r²SCAN ΔSCF on r²SCAN+rVV10 geometries run on clean (110) surface of InAs, Mo atom (in ClMoO2; bonded to 2 O and Cl, and to As of the surface) of the adsorbed product of the step MoO2Cl2 → MoO2Cl* + Cl*, coverage 0.64 per nm² (remark: not checked against measurements; the product may have lower forms; less sure for a transition metal in a compound) finished: initial-state part of the Mo 3d5/2 shift (relative to Mo bonded to 2 O and 2 Cl in gaseous MoO2Cl2) = -0.53 eV